Computed values

MgZnO2 in Pmc21, interstitial Li, an ordered alloy by DFT-HSE06 → shortest Li–O separation, defect charge +1 1.94 Å
ordered Hf0.5Zr0.5O2 in P2_1, No. 4, Li on the Hf site (LiHf), atomically ordered alloy by DFT-HSE06 (remark: this charge state isn't settled) → shortest Li–O separation, defect charge +2 1.88 Å, Li displacement from the ideal lattice site, charge state +2 0.77 Å
cubic SrTiO3 in Pm-3m, No. 221, Li on the Ti site (LiTi) by DFT-r2SCAN (remark: this charge state isn't settled) → shortest Li–O separation, defect charge +1 1.82 Å, Li displacement from the ideal lattice site, charge state +1 0.34 Å, shortest Li–O separation, defect charge 0 1.84 Å, Li displacement from the ideal lattice site, charge state 0 0.34 Å, shortest Li–O separation, defect charge -3 2.05 Å, Li displacement from the ideal lattice site, charge state -3 0.00 Å
rhombohedral BaTiO3, Li interstitial (Li_{i}) by DFT-HSE06 → shortest Li–O separation, defect charge +1 1.92 Å, shortest Li–O separation, defect charge 0 1.92 Å